crystal & space group & system & functional & remark & CBM effective mass [mₑ] \\
\hline
CsRbOsO4 & I-4 & - & PBEsol & - & 3.00 \\
Sb4TeSe3Cl4 & P3m1 & on the lattice of Sb4TeSe3Br4 & r2SCAN+D3(BJ) & - & 0.28 \\
triclinic C$_5$H$_7$N$_{11}$O$_6$ & P-1 & at 2 GPa & optB88-vdW & doubtful & 5.65 \\
rhombohedral calcium silicofluoride & R-3 & - & PBEsol & - & 0.59 \\